First-principles data

When near-interfacial oxygen vacancy in the Al2O3/Ge(001) system (depth 6.0 Å in a-Al2O3 from interface 1, top Ge(001) face/Al2O3, site bound to 3 Al) is calculated with HSE06 hybrid DFT (remark: one site in one model; one charge is only metastable; includes a wider rearrangement of the stack; not converged with the cell's size; a lower structure may be missing; this method missed its lab check; includes rebonding), the mass-weighted displacement ΔQ between the charge states (+2/+1) is 19.8 amu^½ Å.

When the reaction Si-CH3 + HBr → Si-Br + CH4 of one molecule with one Si-CH3 bond in low-k organosilicate glass (SiCOH) with a 1:1 CH3:Si ratio (Si22C22O33H66 supercell) (single representative site, Si-C length 1.84 Å, attacked Si coordination 3 O + 1 C, leaving C coordination 3 H + 1 Si, angles at C of 109, 112 and 112 deg to the bond, intact molecule beside it) is calculated with r2SCAN+rVV10 (remark: the glass is a bond-switching model), the Bader charge of the attacked Si is 3.15 e, the Bader charge of the leaving C is -0.76 e, the Bader charge of the molecule's Br is -0.29 e and the Bader charge of the transferred H is 0.26 e.

We ran RPBE on r2SCAN geometries on Sc(Pt) in platinum dialuminide (PtAl2) [Fm-3m, No. 225] (remark: not checked against measurements) and found that its solution energy (against bulk Sc and bulk Pt) is 3.94 eV.

We ran r2SCAN+rVV10 on the reaction O-H* + Sb(OEt)3 → O-Sb(OEt)2* + EtOH (first ligand exchange) on hydroxylated α-Al2O3(0001), with 15.3 bridging OH per nm² (1.37 nm² cell) (remark: this method missed its lab check on barriers) and found that its activation barrier (from the adsorbed state) is 0.69 eV, its transition-state energy (relative to the separated reactants) is -0.59 eV, its reverse barrier (from the adsorbed products) is 0.03 eV and its overall barrier (largest rise from any state to a later one, desorption included) is 0.69 eV.

We ran LC-ωPBE-D3(BJ)/SMD//B3LYP-D4 on Si-N bond breaking by H3PO4(aq) in SiCN modeled as a SiF3-N(CH3)2 cluster (3 added explicit waters, c(etchant) = 1 mol/L, associative path instead of the lowest path located) (remark: this method missed its lab check; ωB97M-V's Si-N barriers are far below those from measured etch rates) and found that its Gibbs energy barrier at 25 °C (largest rise from the reactants or any minimum reached first) is 85.2 kJ/mol.

When Al on Zr's site (3.1 Å into the orthorhombic Hf0.5Zr0.5O2 from the electrode's outer plane that the polarization points away from; nearest its centre are Al at 0.0 Å, O at 1.8 Å and O at 1.8 Å) in a stack of TiN(111)–orthorhombic Hf0.5Zr0.5O2–TiN(111) sandwich structure with its oxygen content raised by 5.6 atoms/nm² is calculated with PBEsol on r2SCAN geometries (remark: atoms' shifts narrowly missed their lab check; one small model of the interface; the oxide has a head-to-head domain wall), the initial-state O 1s binding-energy shift caused by the defect (one atom 3.5 Å from the defect's centre, the higher in value of 2 sorts there) is -0.01 eV, the initial-state Hf 4f binding-energy shift caused by the defect (one atom 3.5 Å from the defect's centre) is 0.00 eV and the initial-state Zr 3d binding-energy shift caused by the defect (one atom 3.6 Å from the defect's centre) is 0.01 eV.

When interstitial B at the Σ3 (112)[1-10] symmetric tilt grain boundary in L12 Al3Sc (0.61 solute atoms per nm²) is calculated with r2SCAN meta-GGA (remark: not checked against measurements), the segregation energy from the same sort of site in bulk Al3Sc (negative if bound) (most stable site) is -1.20 eV.

We ran r2SCAN+rVV10 on the reaction Si-O + NH3 → Si-NH2 + H-O of one molecule with one Si-O bond in borosilicate glass with an atomic ratio B:Si = 4:15 (modeled as Si30B8O72) (at one 1.63 Å bond picked for a low transition state and for a low product, with the attacked Si bonded to 4 O, and the leaving O to 1 B and 1 Si at an angle of 137° to the bond, before the molecule comes) (remark: the glass is a bond-switching model) and found that its Bader charge of the attacked Si is 3.27 e and its Bader charge of the leaving O is -1.62 e.

When the gas-phase dissociation ScCl2(NEt2) → ScCl2 + NEt2 is calculated with B2GP-PLYP-D3(BJ)//ωB97X-D3(BJ) (remark: not checked against measurements), the bond dissociation energy at 0 K is 4.14 eV.

When a lone Pd adatom at a square-microfaceted A step on Au(111) is calculated with RPBE (remark: the same calculation in r2SCAN+rVV10 missed its lab check on barriers), the hopping barrier on the upper terrace is 0.136 eV, the hopping barrier along the step's foot is 0.519 eV, the barrier for descending the step by a hop, from its upper edge is 0.447 eV, the Ehrlich-Schwoebel barrier by a hop (descent saddle less terrace saddle) is 0.250 eV, the barrier for descending the step by exchange, from its upper edge is 0.139 eV and the Ehrlich-Schwoebel barrier by exchange (descent saddle less terrace saddle) is -0.058 eV.

When Os on Zr's site in monoclinic ZrO2 [P21/c] (charge -2) is calculated with r2SCAN meta-GGA (remark: such values missed their lab check), the initial-state O 1s binding-energy shift from the perfect crystal (one atom 2.0 Å from the defect's centre) is 0.08 eV, the initial-state O 1s binding-energy shift from the perfect crystal (one atom 2.1 Å from the defect's centre, the 3rd highest in value of 3 sorts there) is -0.36 eV, the initial-state O 1s binding-energy shift from the perfect crystal (one atom 2.1 Å from the defect's centre, the 2nd highest in value of 3 sorts there) is -0.09 eV, the initial-state O 1s binding-energy shift from the perfect crystal (one atom 2.1 Å from the defect's centre, the highest in value of 3 sorts there) is 0.11 eV, the initial-state O 1s binding-energy shift from the perfect crystal (one atom 2.2 Å from the defect's centre) is -0.36 eV and the initial-state O 1s binding-energy shift from the perfect crystal (one atom 2.3 Å from the defect's centre) is -0.51 eV.

We ran HSE06 hybrid DFT on an O vacancy close to the o-HfO2(100)/a-Al2O3 heterointerface (depth 0.8 Å into o-HfO2 measured from interface 1, 1 Al + 2 Hf coordination) (remark: one site in one model; shallow levels aren't counted; a charge that is stable in HSE06 wasn't tried in r2SCAN) and found that its stable charge with the Fermi level at the VBM of orthorhombic HfO2 is 2 e and its stable charge with the Fermi level at the CBM of orthorhombic HfO2 is -2 e.

We ran HSE06 on r2SCAN geometries on an In atom (with a share of the trapped electrons; neighbours O at 2.15, 2.20, 2.20, 2.27 and 2.37 Å; nearest metal In at 2.82 Å; 2.1 Å from the defect) at an O vacancy with one H 2.6 Å away (charge -1; as H on metal; the missing O was bonded to 4 In; the metals nearest to the vacant site are In at 1.8 Å, In at 2.1 Å, In at 2.3 Å, In at 3.0 Å and In at 3.9 Å) in am-In2O3 (remark: such values missed their lab check, which had only other elements; a learned potential made the glass; it may ionize in a larger cell; metals trap two of the electrons, and in HSE06 such forms are almost never as stable as charge +1; the sign means little, as η is near 1) and found that its quadrupole coupling C_Q of ¹¹⁵In is -86 MHz and its field-gradient asymmetry η is 0.99.

When a near-interface Ga vacancy, SiO2 on the polar faces of Al0.25Ga0.75N (3.9-Å depth in Al0.25Ga0.75N relative to interface 2, (000-1) (N-polar) Al0.25Ga0.75N face adjoining SiO2, bonded to 4 N atoms) is calculated with TASK (remark: one site in one model; a metastable level in HSE06; a broken-symmetry spin state; the same calculation in HSE06 missed its lab check), the transition level above valence band of Al0.25Ga0.75N (+1/0) is 0.30 eV.

When a Si-site vacancy close to the interface of a HfO2/SiO2 bilayer on Si(001) (depth 7.2 Å into Si measured from interface 1, the upper Si(001) face facing SiO2, site bonded to 4 Si, Fermi energy at the Si VBM, μ_Si referenced to Si) is calculated with r2SCAN meta-GGA (remark: one site in one model; the defect moves or rebonds away from this site; not checked against measurements), the formation energy (charge -1) is 4.32 eV.

When an intermediate in the Pt(SiH3)(CH3)(CO)2 + SiH3CH3 channel of the gas-phase Pt(CH3)2(CO)2 + Si2H6 reaction (singlet spin state, its reacting bonds limited to the old platinum–carbon and the new platinum–silicon) is calculated with r2SCAN-D4//ωB97X-D3(BJ) (remark: not checked against measurements), the enthalpy at 298 K relative to the separated reactants is -9.6 kJ/mol.